CuGeS4Y (I-4) by GGA-PBEsol -> effective mass of electrons 0.37 m₀
C6N6Na2OsZn (Fm-3m) by HSE -> enthalpy of formation -0.04 eV per atom